Simulation summary

AlSc₂Ga₂N₅ (R3̄m, #166) | DFT (r2SCAN) (remark: doubtful) | κl,avg (300 K) 7.611 W/m-K | c-axis component of the lattice thermal conductivity tensor at 300 K 5.089 W/m-K | direction-averaged lattice contribution to the thermal conductivity at 300 K with every element isotopically pure 7.640 W/m-K
As₃PSe₆ (Pm, #6) | DFT (r2SCAN) (remark: doubtful: the gap is so narrow that the bands may be inverted) | reciprocal of the direction-averaged inverse hole effective mass 0.420 mₑ
Hf₂AlN (R3̄m, #166) | DFT (PBEsol) | theoretical density 10.67 g/cm3 | average nearest-neighbor distance ⟨dNN⟩ 2.403 angstrom | lattice parameter a 3.160 angstrom | c 21.49 angstrom | average Hf-site bond length (3 nearest neighbors) 2.221 angstrom
MoWAl4 (Cmmm) | r2SCAN+SOC | mean density of states in a window of roughly ±0.2 eV centred on EF 0.799 states/eV per atom
V3CoIr2 (C2/m) | DFT (PBEsol) | average volume per atom 12.8 A^3/atom
W4GeSi7 (P4mm) | MACE-MPA-0 (machine-learned potential) | E_f -0.30 eV/atom
Y₃GaN (Pm3̄m, #221), -0.8% [001] uniaxial strain | r2SCAN+SOC | average volume per atom 21.1 A^3/atom
GeSi2 (I41/amd), +2% uniaxial strain along [100] | Tersoff (force field) | average volume per atom 21.1 A^3/atom